HSE06 ΔSCF predicts that an O atom (bonded to 1 H at 0.98 Å, 1 Si at 1.64 Å and 1 Hf at 2.30 Å; bonded to the added H; 0.7 Å into the amorphous SiO2 from the interface) at an O vacancy with added H (charge +3; 1.4 Å into the amorphous SiO2 from the interface) in a stack of orthorhombic-phase (100) Hf0.5Zr0.5O2 on top of a-SiO2 (remark: atoms' shifts narrowly missed their lab check; one small model of the interface; the alloy is an ordered stand-in; includes a wider rearrangement of the stack; atoms move off their sites; the passivant doesn't stay bonded at the defect; includes this model's interface dipole) has an O 1s core-level shift vs. the average line in pristine orthorhombic Hf0.5Zr0.5O2 of 3.34 eV.
LAK on r2SCAN geometries gives an O atom (bonded to 3 In; 3.08 Å from the defect) at an O vacancy holding one H (charge +1; as H on metal; the missing O was bonded to 3 In and 1 Ga; nearest metals Ga at 1.9 Å, In at 2.1 Å, In at 2.3 Å, In at 2.7 Å and In at 3.6 Å) in a-InGaO (In:Ga = 1:2) (remark: such values missed their lab check; a learned potential made the glass) a C_Q (e²qQ/h) of ¹⁷O of 4.97 MHz.
TASK on r2SCAN geometries predicts that cubic SrTiO3 (Pm-3m) containing 2.1×10²¹ cm⁻³ substitutional Ta on Ti sites (12.5% site fraction) (non-SOC calculation, ordered array of neutral impurities, host at its undoped r2SCAN lattice constants) (remark: not checked against measurements; forms that distort the whole host were lower) has a shift of the lowest majority-spin VBM-derived level upon doping of -0.330 eV, a spectral weight, lowest split VBM level (majority spin) of 31 %, a ΔE on doping, 2nd-lowest split VBM level (majority spin) of -0.110 eV and a VBM spectral weight in the second lowest of its split levels (majority spin) of 68 %.
HSE06 on r2SCAN geometries gives an O atom (bonded to 3 In; 3.13 Å from the defect) at interstitial H (charge -1; as a hydroxyl; nearest metals Ga at 2.5 Å, In at 2.7 Å, In at 2.9 Å, In at 2.9 Å and In at 2.9 Å) in amorphous InGaZnO_x (In/Ga/Zn molar ratio 10/1/1) (remark: such values missed their lab check; a learned potential made the glass; metals trap two of the electrons, and in HSE06 such forms are almost never as stable as charge +1) a C_Q (e²qQ/h) of ¹⁷O of 5.09 MHz.